Calculated properties

OH-terminated α-cristobalite SiO2(101) with 4.9 single Si-OH groups per nm², band of the Hf-Cl stretch of Cl bonded to Hf (one mode per cell) at the reacting site after the step La-O-H* + HfCl4 → La-O-HfCl3* + HCl (earlier: LaCp3 binds at O-H and loses Cp as CpH, then H2O replaces the grafted group's Cp with OH, releasing CpH (twice)), simulation cell of 1.6 nm² / r²SCAN+rVV10 (remark: such values missed their lab check in r2SCAN+rVV10; the product may have lower forms; less sure, as it couples to atoms that were held) / harmonic frequency: 359 cm⁻¹ / harmonic frequency with H replaced by D: 358 cm⁻¹
HfO2(-111) (monoclinic, clean surface), band of the skeletal bend at Si bonded to two C, N and O (mixed with the skeletal bend at Hf bonded to N and six O; the lower in wavenumber of 2 such; one mode per cell) at the reacting site after the step SiMe2(NMe2)2 → SiMe2(NMe2)* + NMe2*, simulation cell of 1.3 nm² / r²SCAN+rVV10 (remark: not checked against measurements; the product may have lower forms; less sure, as it couples to atoms that were held) / surface-normal component of the infrared intensity per cell: 0.1 km/mol